compound & case & method & remark & principal ²⁷Al hyperfine value (smallest in size) [MHz] & principal ²⁷Al hyperfine value (middle in size) [MHz] & principal ²⁷Al hyperfine value (largest in size) [MHz] \\
\hline
AlN & Au at the Al position, charge -1, spin 1/2, about C3v symmetry, nucleus: Al with 4 N at 1.89 to 1.91 Å, 4.96 Å from the atom with the most spin & HSE06 & the isotropic part lacks core polarization & 10.0 & 10.0 & 14.5 \\